First-principles data

Compound & Space group & Functional & Remark & Energy of mixing from SnGeS4 and SnGeTe4 in the I-4 structure [meV/atom] \\
\hline
triclinic ordered Sn$_{0.5}$Ge$_{0.5}$Te$_{1.5}$S$_{0.5}$ & P1, No. 1 & DFT-PBEsol & doubtful: the cell and its end members may not have kept one structure & 3.955 \\